MnVF8 [P21] was studied in r2SCAN+U+rVV10, where its calculated E_gap equals 0.85 eV. PbReO3 [Pm-3m] was studied in r2SCAN meta-GGA, where its max. atomic moment equals 1.20 μB, its magnetic polarization J equals 0.00 T and its energy change from FM to the most stable non-FM ordering equals -434 meV per magnetic atom. Within r2SCAN+D4, cubic As4O6 is found to have a calculated smallest direct gap of 4.63 eV. Experiment gives As4O6 (Fd-3m) a band gap of 4.0 eV (senarmontite type). Within r2SCAN+rVV10, AuIn3Sb2Te2 [P-4m2] is found to have a bulk modulus B of 48 GPa.